{"compound": "perovskite potassium metatantalate", "system": "substitutional Ir on the Ta site, 1 in every 7 substituted", "method": "optB88-vdW", "remark": "doubtful: it includes the strain energy of another functional's geometry", "substitution energy [eV]": 8.8}
{"compound": "LaY2In9", "space_group": "P4/mmm", "system": "Sn substituting for In (site 3 of 4), 1 in 18", "method": "PET-MAD-S 1.6 (machine-learned potential)", "substitution energy [eV]": 0.1}
{"compound": "Ti2MoPd", "space_group": "P4/mmm", "system": "Cr substituting for Mo, 1 in 8", "method": "DFT-r2SCAN", "substitution energy [eV]": 0.6}
{"compound": "CaGa4O7", "space_group": "C2/c", "system": "P substituting for O (site 1 of 4), 1 in 14", "method": "r2SCAN+D3(BJ)-ATM", "substitution energy [eV]": 5.8}
{"compound": "delafossite silver gallate", "space_group": "R3̄m", "system": "substitutional Te on the Ga site, 1 in every 13 substituted", "method": "DFT-PBEsol", "substitution energy [eV]": 4.6}
{"compound": "Nb₂W₂S₅Se₃", "space_group": "P1", "system": "substitutional Br on the Se site (site 1 of 3), 1 in every 6 substituted", "method": "r2SCAN-L", "remark": "doubtful: it includes the strain energy of another functional's geometry", "substitution energy [eV]": 0.9}
{"compound": "Ca₂In₈Sn intermetallic", "space_group": "Cmmm", "system": "substitutional Sc on the Ca site, 1 in every 6 substituted", "method": "optPBE-vdW", "remark": "doubtful: it includes the strain energy of another functional's geometry", "substitution energy [eV]": 0.5}
{"compound": "PtTa₂S₄Se₂", "system": "substitutional Br on the Se site in a sheet, 1 in every 10 substituted", "method": "DFT-r2SCAN", "substitution energy [eV]": 0.1}
{"compound": "Mg4Pt2Ag", "space_group": "R-3m", "system": "Cd substituting for Ag, 1 in 4", "method": "DFT-PBEsol", "substitution energy [eV]": 0.1}
{"compound": "ScHfPt intermetallic", "space_group": "Pnma", "system": "substitutional Ni on the Pt site, 1 in every 8 substituted", "method": "DFT-HSE06", "substitution energy [eV]": 2.1}
{"compound": "GaS (gallium monosulfide)", "space_group": "R3̄m", "system": "substitutional Mo on the S site, 1 in every 14 substituted", "method": "PET-OMat-S (machine-learned potential)", "remark": "doubtful: it includes the strain energy of another functional's geometry", "substitution energy [eV]": 5.1}
{"compound": "NbPtCu4", "space_group": "F-43m", "system": "Au substituting for Cu, 1 in 16", "method": "r2SCAN+SOC", "remark": "doubtful: it includes the strain energy of another functional's geometry", "substitution energy [eV]": 0.5}
{"compound": "tetradymite-type Sb₂SeTe₂", "space_group": "R3̄m", "system": "substitutional In on the Sb site, 1 in every 14 substituted", "method": "PBEsol+D3(BJ)", "remark": "doubtful: it includes the strain energy of another functional's geometry", "substitution energy [eV]": -0.3}
{"compound": "L12 Ni₃Fe", "system": "substitutional Pd on the Fe site, 1 in every 8 substituted", "method": "DFT-r2SCAN", "substitution energy [eV]": 0.8}
{"compound": "CuSbF₆ (cuprous hexafluoroantimonate)", "space_group": "Fm3̄m", "system": "substitutional Ge on the Sb site, 1 in every 4 substituted", "method": "PET-OMat-S (machine-learned potential)", "substitution energy [eV]": 0.0}
{"compound": "BaZnGa intermetallic", "space_group": "P6̄m2", "system": "substitutional Li on the Ga site, 1 in every 8 substituted", "method": "DFT-r2SCAN", "substitution energy [eV]": 0.8}
{"compound": "lanthanum tin iodide (La₅Sn₃I)", "space_group": "P6₃/mcm", "system": "substitutional Se on the I site, 1 in every 4 substituted", "method": "PET-MAD-S 1.6 (machine-learned potential)", "substitution energy [eV]": -1.6}
{"compound": "open-framework Si (Si24)", "space_group": "Cmcm", "system": "Co substituting for Si (site 1 of 3), 1 in 60", "method": "SevenNet-0 (machine-learned potential)", "substitution energy [eV]": 0.3}
{"compound": "MgZr4Cu", "space_group": "P4/mmm", "system": "Au substituting for Mg, 1 in 4", "method": "DFT-r2SCAN", "substitution energy [eV]": -1.1}
{"compound": "chalcopyrite zinc germanium diarsenide", "system": "substitutional Ta on the Zn site, 1 in every 8 substituted", "method": "DFT-HSE06", "remark": "doubtful: it includes the strain energy of another functional's geometry", "substitution energy [eV]": 2.6}
{"compound": "Mg4Pt2InAl", "space_group": "P-6m2", "system": "Sn substituting for In, 1 in 4", "method": "DFT-r2SCAN", "substitution energy [eV]": -0.2}
{"compound": "tin telluride (Sn₅Te₇)", "space_group": "P3̄m1", "system": "substitutional Br on the Te site (site 1 of 4), 1 in every 21 substituted", "method": "PET-OMAD-S (machine-learned potential)", "remark": "doubtful: it includes the strain energy of another functional's geometry", "substitution energy [eV]": -0.9}
{"compound": "Rh₂Cu₅ intermetallic", "space_group": "P1̄", "system": "substitutional Au on the Cu site (next to 8 Cu and 4 Rh), 1 in every 20 substituted", "method": "DFT-HSE06", "substitution energy [eV]": 0.1}
{"compound": "MnPd₉Au₂ intermetallic", "space_group": "P4/mmm", "system": "substitutional Ag on the Au site, 1 in every 4 substituted", "method": "DFT-PBEsol", "substitution energy [eV]": 0.1}
{"compound": "MgZnSSe", "space_group": "Cm", "system": "Al substituting for Zn (site 1 of 3), 1 in 9", "method": "r2SCAN+rVV10", "remark": "doubtful", "substitution energy [eV]": 1.2}
{"compound": "Ti2In5", "space_group": "P4/mbm", "system": "Ta substituting for Ti, 1 in 8", "method": "r2SCAN+rVV10", "substitution energy [eV]": 0.7}
{"compound": "HfV3Al2C2", "space_group": "P3m1", "system": "Ti substituting for V (site 3 of 3), 1 in 12", "method": "r2SCAN+SOC", "remark": "doubtful: it includes the strain energy of another functional's geometry", "substitution energy [eV]": -0.4}
{"compound": "SnSi₅C₄Ge₂", "space_group": "Pmm2", "system": "substitutional B on the C site (site 1 of 4), 1 in every 16 substituted", "method": "DFT-r2SCAN", "substitution energy [eV]": -0.6}
{"compound": "yttrium telluride (Y₈Te)", "space_group": "P6̄2m", "system": "substitutional Lu on the Y site (12-fold site), 1 in every 24 substituted", "method": "DFT-PBEsol", "substitution energy [eV]": 0.1}
{"compound": "lithium copper tantalum selenide (LiCu₂TaSe₄)", "space_group": "P4̄2m", "system": "substitutional Hf on the Ta site, 1 in every 4 substituted", "method": "MS1", "remark": "doubtful: it includes the strain energy of another functional's geometry", "substitution energy [eV]": -0.3}
{"compound": "L21 TiCu₂Al", "system": "substitutional Cr on the Ti site, 1 in every 8 substituted", "method": "DFT-PBEsol", "substitution energy [eV]": 1.7}
{"compound": "Cd₆S₂Se₃Te", "space_group": "Cm", "system": "substitutional As on the Se site (site 2 of 3), 1 in every 9 substituted", "method": "PET-OMat-S (machine-learned potential)", "substitution energy [eV]": 1.6}